Calculated properties

reaction Cu(P(CH3)3)(Cp)* + H* → Cu(P(CH3)3)* + CpH* on Al/Cu-terminated η2-CuAl(001) (axes b < c < a) | harmonic transition-state theory on rev-vdW-DF2 (remark: this method missed its lab check on barriers; the saddle is only one stage's, and another may be higher; DFT didn't follow the whole path) | log10 of the forward rate constant in s⁻¹ (200 °C, per site at unit coverages): 6.3 | log10 of the forward rate constant in s⁻¹ (300 °C, per site at unit coverages): 7.4 | log10 of the forward rate constant in s⁻¹ (400 °C, per site at unit coverages): 8.1 | log10 of the backward rate constant in s⁻¹ (300 °C, per site at unit coverages): 0.5
initially bare Mo(100), after adsorbing 10.1 H per nm², removal of one surface atom as Mo(g), 0.79 nm² cell | rev-vdW-DF2//r2SCAN+rVV10 (remark: not checked against measurements; an upper bound; r2SCAN+rVV10's magnetism here may be an artefact) | removal energy (at the easiest site found, with any ligands taken from the surface): 7.17 eV
Sn at the Σ3 (111)[1-10] symmetric tilt grain boundary (coherent twin) in fcc Rh, substituting for Rh, 3.2 solute atoms per nm² | r2SCAN + Landauer transport (remark: this method missed its lab check on pure metals' clean boundaries; the solute hardly binds there; the solute's site lies off the boundary plane; may not be converged) | specific resistance added to the clean boundary's: 0.227 fΩ m² | specific resistance: 0.300 fΩ m² | mean electron reflection probability: 39.9 % | Landauer conductance per area: 1.330 ×10¹⁵ S/m²
wurtzite AlN, O interstitial defect (O_i), spin-polarized, total moment 0 μB at charge state 0 and 1 μB at charge state -1 | HSE06 hybrid DFT (remark: one charge is never the lowest (negative U); such energies were too low in their lab check) | vertical photoionization energy (electron release from charge -1): 4.41 eV | vertical emission energy if radiative (hole capture at charge -1): 1.19 eV
Ni(CO)4 adsorbed on (110)-oriented, Al/Ni-terminated NiAl after prior adsorption of 4.3 CO per nm², slab area 0.94 × 10⁻¹⁴ cm² per cell | rev-vdW-DF2 (remark: an adsorbed state may be short-lived; it may split as it lands) | shortest bond from adsorbate Ni to surface Al: 2.69 Å | longest Ni-C bond length within the adsorbate: 2.15 Å
monoclinic ZrO2 (space group P21/c), interstitial C, net spin 1 μB at charge -1 and 0 μB at charge -2, in a metastable form at charge -2 | DD-r2SCAN (remark: one charge is never the lowest (negative U); the host also self-traps holes; such values missed their lab check) | vertical emission energy if radiative (hole capture at charge -2): 2.93 eV | vertical photoionization energy (hole release from charge -1): 5.36 eV
Sc2O3 with an amorphous structure, one He atom | r2SCAN on r2SCAN+rVV10 geometries (remark: not checked against measurements; a learned potential made the glass) | solution energy at the lowest site (from the free gas, negative if bound, median over 5 cells): 0.53 eV
aminated monoclinic HfO2(001), with 3.8 bridging NH2 and 3.8 bridging OH per nm², then modified (added HF: 0.9 per nm²), recoil ejection of F from the surface, F bonded to 2 Hf atoms of the slab and 1.60 Å lower than the highest atom, initial velocity along the outward normal, 1.06 nm² supercell, T = 0 K | r2SCAN molecular dynamics (remark: not checked against measurements; the fragment may still share charge with the slab where its flight was stopped; from the kinematics of one elastic head-on hit from behind, so not a sputtering threshold) | minimum He ion energy to give the threshold recoil: 17.0 eV | minimum Ne ion energy to give the threshold recoil: 9.81 eV | minimum Ar ion energy to give the threshold recoil: 11.2 eV | minimum Kr ion energy to give the threshold recoil: 16.3 eV | minimum Xe ion energy to give the threshold recoil: 22.2 eV | minimum electron energy to give the threshold recoil: 78.8 keV
F-43m CdTe containing 9.0×10²⁰ cm⁻³ of I_Te defects (6.25% of Te sites), ordered neutral dopants, r2SCAN+rVV10 lattice parameters of the pristine host, spin-orbit coupling neglected | TASK on r2SCAN geometries (remark: the same calculation in HSE06 missed its lab check) | computed change in the band gap on doping (between the host-like band edges): -0.012 eV
diffusion of the pair of substitutional Sb and a vacancy on Si sites in bulk tetragonal WSi2 | RPBE (remark: the same calculation in r2SCAN missed its lab check) | migration barrier: 0.98 eV
antipolar Pbca phase of Hf0.5Zr0.5O2 with 3.12% cation-site Sc and 1.56% anion-site H substitution, zero stress, one Zr16Hf15ScO63H special quasirandom structure (SQS) | DFT (PBEsol) (remark: not checked against measurements) | energy relative to the polar Pca21 phase: -10.5 meV per formula unit
Re-for-Ru substitution in amorphous Ru50Zr50, unweighted average over sites | RPBE on r2SCAN geometries (remark: the same calculation in r2SCAN missed its lab check; a learned potential made the glass; sites were chosen for an easy hop of the host's atom) | activation energy of the vacancy hop relative to Ru's own (barrier difference less binding): 0.25 eV
an extra F atom in amorphous Ti42C17N41, in one cell, at the highest saddle of the easiest endless path, with nearby atoms Ti 1.99, Ti 2.03, Ti 2.50 Å away, without zero-point energy | RPBE on rescaled r2SCAN geometries (remark: not checked against measurements; a site's energy may be too low, if the glass itself settled; a cell of the glass isn't fully settled; the settled glass's own saddles weren't calculated, which makes the barrier unsure; a most stable site has a host atom moved to another place, and a lower one may have been missed; for H in metallic glasses such barriers are mostly above the measured ones; a learned potential made the glass) | activation energy of diffusion: 2.82 eV
β-Si3N4(0001) with 6.0 NH2 and 6.0 NH per nm², band of the symmetric C-H stretch of CH2 bonded to two C (one mode per cell) at the reacting site after the step N-H* + Ru(EtCp)(dmpd) → N-Ru(EtCp)* + Hdmpd (dmpd = 2,4-dimethylpentadienyl), 1.5 nm² cell | r2SCAN+rVV10 (remark: not checked against measurements; the product may have lower forms) | infrared intensity (per cell, field normal to the surface): 19 km/mol
Pd2Si (space group P-62m), dissolved Ni, rich limits set by the pure elements or spontaneous vacancies, ignoring other compounds | optB86b-vdW on r2SCAN geometries (remark: the same calculation in r2SCAN missed its lab check) | equilibrium activation energy of diffusion by Pd vacancies, from its most stable site (Pd-rich): 2.92 eV | equilibrium activation energy of diffusion by Pd vacancies, from its most stable site (Si-rich): 1.77 eV
a-InGaZnO4 cooled at a rate of 3 × 10¹² K/s, O atom (bonded to 1 In, 1 Ga and 2 Zn; 3.52 Å from the defect) at interstitial H (charge -1; as a hydroxyl; nearest metals Ga at 2.4 Å, Zn at 2.4 Å, In at 2.5 Å, In at 2.8 Å and Ga at 3.3 Å) | LAK on r2SCAN geometries (remark: such values missed their lab check; a learned potential made the glass; it may ionize in a larger cell; metals trap two of the electrons, and in HSE06 such forms are almost never as stable as charge +1; includes a lasting rearrangement of the glass) | quadrupole coupling C_Q of ¹⁷O: -2.84 MHz
α-cristobalite SiO2(101) surface with 4.9 single silanol groups per nm², gain peak (mostly the antisymmetric deformation of CH3 bonded to N) in the infrared difference spectrum (after less before, reacting groups only, field normal to the surface, 20 cm-1 line width) of the step O-SiMe3* + Sn(NMe2)4 → O-Sn(NMe2)3* + SiMe3(NMe2) (earlier: SiMe3(NMe2) binds at O-H and loses NMe2 as HNMe2), computational cell 1.6 nm² in area | r2SCAN+rVV10 (remark: such values missed their lab check in r2SCAN+rVV10; the product may have lower forms) | harmonic wavenumber: 1486 cm-1
fluorinated α-Al2O3(1-102) (8.2 nm⁻² terminal F, 8.2 nm⁻² bridging F), etch step *AlF + HF(g) → *AlF-F + H (on 1 O), where F is shared with Al and Al (HF splitting its H-F bond), at a site with one Al that starts bonded to O at 1.83, O at 1.85, O at 1.88, O at 1.94, O at 2.00 and F at 1.93 Å, 1.22 nm² cell | r2SCAN+rVV10 (remark: other bonds change too; the surface is metastable, as it has a lower form) | zero-point correction to the reaction energy (from the separated reactants to the product): 0.12 eV
HfZrO4 (space group Pc), Sc on Hf's site next to Sc on Hf's site, polar orthorhombic phase, Hf and Zr in alternate (001) planes, charge -1, spin 1/2, about C1 symmetry, nucleus: Hf with 7 O at 2.03 to 2.28 Å, 4.67 Å from the atom with the most spin | r2SCAN on HSE06 geometries (remark: this charge is never the stable one) | net spin on the atom (in its Voronoi cell): 0.001 electrons
amorphous In-Ga-Zn oxide (In:Ga:Zn = 4:1:1), O atom (bonded to 2 In and 1 Ga; 3.15 Å from the defect) at an O vacancy holding one H (charge +1; as H on metal; the missing O was bonded to 4 In; nearest metals In at 2.1 Å, In at 2.3 Å, In at 2.5 Å, In at 2.6 Å and Ga at 3.3 Å) | HSE06 on r2SCAN geometries (remark: such values missed their lab check; a learned potential made the glass) | quadrupole coupling C_Q of ¹⁷O: 5.41 MHz
the gas-phase abstraction Co(tmeda)Cl2 + OH → Co(CH3N(CH2)CH2CH2N(CH3)CH3)Cl2 + H2O, tmeda: tetramethylethylenediamine | ωB97X-D3(BJ) (remark: spin-contaminated) | reaction entropy at 298 K and 1 bar: -1.2 J/(mol K) | zero-point contribution to the reaction enthalpy: 1.3 kJ/mol
bare Cu2O(111), surface Cu atom (bonded to O, and to Br of the adsorbate; 0.6 Å below the adsorbate-free surface's top heavy atom) beside reacted HBr (split into Br (on Cu) and H (on O)), coverage 0.81 per nm² | r2SCAN on r2SCAN+rVV10 geometries (remark: another termination may be more stable; the surface is metastable, as it has a lower form; includes a rearrangement of the slab; other products may be lower) | Bader charge of Cu (ground state): 0.44 e | Bader charge of Cu (with the core hole, counting its charge): 1.00 e
gaseous Pt(CO)2(SMe2), name: dicarbonyl(dimethyl sulfide)platinum | binary-encounter-Bethe (BEB) theory on G0W0 levels//ωB97X-D3(BJ) (remark: not checked against measurements) | electron-impact ionization rate coefficient (Maxwellian electrons, kT = 2 eV): 1.1e-15 m³/s | electron-impact ionization rate coefficient (Maxwellian electrons, kT = 3 eV): 7.1e-15 m³/s | electron-impact ionization rate coefficient (Maxwellian electrons, kT = 5 eV): 3.8e-14 m³/s | electron-impact ionization rate coefficient (Maxwellian electrons, kT = 10 eV): 1.8e-13 m³/s
freestanding (010)-oriented Hf0.5Zr0.5O2 thin film 6 cation layers thick, cut from the ferroelectric orthorhombic Pca2_1 phase, polar axis c, Hf and Zr in alternate planes, 2×1 cell, bare, doped with 2 Y for Hf and 1 O vacancy per 53 Å² cell, dopants in the outermost cation layer | one-shot HSE06 on r2SCAN+rVV10 orbitals and geometries (remark: not checked against measurements) | solution energy (taking up bixbyite Y2O3 and giving off monoclinic HfO2): 0.014 eV per Y
zincblende BP (space group F-43m), B-site Pb (PbB) | HSE06 hybrid DFT (remark: this charge state isn't settled) | distance from the Pb atom to its nearest neighbour, P (charge +1): 2.34 Å | displacement of the Pb atom from the lattice site (charge +1): 0.07 Å | distance from the Pb atom to its nearest neighbour, P (charge 0): 2.36 Å | displacement of the Pb atom from the lattice site (charge 0): 0.08 Å
amorphous In-Ga-O with In:Ga = 2:1, O atom (bonded to 3 In; 3.88 Å from the defect) at interstitial H (charge +1; as a hydroxyl; nearest metals In at 2.5 Å, In at 2.5 Å, In at 2.6 Å, In at 2.9 Å and Ga at 3.0 Å) | r2SCAN meta-GGA (remark: such values missed their lab check; a learned potential made the glass) | quadrupole coupling C_Q of ¹⁷O: 4.41 MHz | field-gradient asymmetry η: 0.58
Cu(111) (clean surface), surface Cu atom (bonded to 9 Cu, and to Al of the adsorbate; level with the adsorbate-free surface's top heavy atom) beside intact adsorbed AlH3(NEtMe2), coverage 1.14 × 10¹⁴ cm⁻² | r2SCAN on r2SCAN+rVV10 geometries (remark: at best metastable, as a reacted form is lower) | Bader charge of Cu (ground state): -0.10 e | Bader charge of Cu (with the core hole, counting its charge): 0.38 e
rock-salt AlN co-doped with 8.33 at.% Sr and 8.33 at.% Hf (cation basis), zero stress, one Al40Sr4Hf4N48 special quasirandom structure (SQS) | DFT (PBEsol) (remark: the same calculation in r2SCAN+rVV10 missed its lab check) | energy relative to the wurtzite phase: 284.6 meV per formula unit
4H-SiC, O–Sc complex (OC–ScSi), 4H polytype, charge 0, spin 1/2, on the hexagonal site of C and the quasi-cubic site of Si, about C1 symmetry, nucleus: O with 2 Si at 1.73 Å and 1 Sc at 2.05 Å, part of the defect, 2.54 Å from the atom with the most spin | r2SCAN on HSE06 geometries (remark: in a test radical the isotropic part was over 25% off the all-electron value) | isotropic ¹⁷O hyperfine coupling a: -110 MHz | axial ¹⁷O hyperfine coupling b (A∥ = a + 2b): -11.5 MHz
amorphous InGaZnO_x (In/Ga/Zn molar ratio 1/4/1), H atom (of a hydroxyl; nearest O at 0.974 and 1.91 Å; its O has Ga at 1.88 Å (which has 4 O), In at 2.10 Å (6 O)) at interstitial H (charge -1; as a hydroxyl; nearest metals Ga at 2.5 Å, Ga at 2.6 Å, In at 2.8 Å, Ga at 2.8 Å and Ga at 3.6 Å) | HSE06 on r2SCAN geometries (remark: such values missed their lab check, which had only other elements; a learned potential made the glass; metals trap two of the electrons, and in HSE06 such forms are almost never as stable as charge +1) | quadrupole coupling C_Q of ²H: 0.262 MHz | field-gradient asymmetry η: 0.09
initially bare rutile TiO2(110), after replacing 2.6 O per nm² by S, periodic surface cell, 1.15 nm² in area | r2SCAN+rVV10 (remark: sensitive to the slab's thickness) | highest occupied level of the slab's upper half (relative to vacuum): -6.80 eV | lowest unoccupied level of the slab's upper half (relative to vacuum): -5.44 eV
La/P co-doped tetragonal Hf0.5Zr0.5O2 (P42/nmc) with 3.12% La and 3.12% P on the cation sites, zero stress, one Hf15Zr15LaPO64 special quasirandom structure (SQS) | DFT-LDA (remark: the same calculation in r2SCAN+rVV10 missed its lab check; linear only in small fields) | mean static permittivity (at fixed strain): 40.3 | lowest principal static permittivity (at fixed strain): 25.3 | middle principal static permittivity (at fixed strain): 45.9 | highest principal static permittivity (at fixed strain): 49.6